Computed values

La3Ni2As2N3 in I4/mmm was studied in r2SCAN meta-GGA, where its size of the As NMR quadrupolar coupling CQ equals 103 MHz and its highest As NQR frequency equals 51.5 MHz.
ZnMoTeO6 in No. 18 was studied in r2SCAN+rVV10, where its size of the Mo NMR quadrupolar coupling CQ equals 5.11 MHz, its highest Mo NQR frequency equals 1.44 MHz, its Te-site Vzz equals -49.7 ×10²¹ V/m² and its (Vxx − Vyy)/Vzz at the Te site equals 0.60.